Simulation summary

We ran r²SCAN+rVV10 on Al2SnS4 in Pnna, No. 52 and found that its volume is 23 Å³ per atom. When BiCuOI2 in R3m, No. 160 is calculated with HSE06+D3, the computed least direct gap is 1.66 eV, the computed band gap with spin-orbit coupling is 0.76 eV, the density is 7.33 g/cm³ and the energy above competing phases is 87 meV/atom. When NaPt4CdB2 in I-42m, No. 121 is calculated with DFT (r2SCAN), the density is 10.42 g/cm³, the energy above competing phases is 79 meV/atom, the cohesive energy is 5.02 eV/atom and the states at Fermi level is 0.22 per eV per atom. When La3Zn3SbAs2O3 in C2/m, No. 12 is calculated with hybrid DFT (HSE06), the computed band gap is 1.4 eV. We ran hybrid DFT (HSE06) on Y6AlGe2S14 in P3, No. 143 and found that its computed band gap is 1.9 eV. We ran r²SCAN+U on Fe2Si2O7 in C2/m, No. 12 and found that its computed band gap is 2.7 eV. We ran DFT (r2SCAN) on Zr15WO9N16 in R3, No. 146 and found that its computed band gap is 2.5 eV. When La4Si3O12 in I-43d, No. 220 is calculated with DFT (r2SCAN), the shear modulus is 49 GPa and the Young's modulus is 118 GPa. We ran DFT (r2SCAN) on the (10-11) face of KMo6S8 in R-3, No. 148 (remark: on (10−11), next to Mo and S) and found that its barrier to splitting gaseous H2 in r2SCAN is 0.5 eV, its barrier to splitting adsorbed H2 in r2SCAN is 0.82 eV, its transition-state energy for splitting H2 in r2SCAN is 0.50 eV and its energy of H2's fragments side by side in r2SCAN is 0.44 eV. When Nb2CuZn2Al in C2/m, No. 12 is calculated with DFT (PBEsol), the magnetic moment is 0.0 μB per atom. We ran DFT (r2SCAN) on PtCu2 in Pmmm, No. 47 and found that its volume is 13 Å³ per atom. When a N_{S} center in π-germanium monosulfide is calculated with r²SCAN+rVV10, against HSE06's band edges, the height of N's acceptor level above the valence-band top is 0.58 eV and the defect's deepest level, from the nearer band edge is 0.58 eV. Experimentally, ZnSnP2 (I-42d) has a band gap of 1.45 eV (298 K). Experimentally, ZnSnP2 (chalcopyrite, I-42d) has a band gap of 1.66 eV (at Γ). When ZnSnP2 in Pmc21 is calculated with hybrid DFT (HSE06), the computed least direct gap is 1.40 eV and the computed band gap with spin-orbit coupling is 1.38 eV. We ran hybrid DFT (HSE06) on Pd2Sc23Ga7O48 in P1, No. 1 and found that its volume is 11 Å³ per atom. When In8Ga6AlMoF32 in P1, No. 1 is calculated with DFT (r2SCAN), the volume is 15 Å³ per atom. When the (10-1) surface of LiC32O4N2H33 in P1 is calculated with r²SCAN+D4, the surface energy is 0.1 J/m².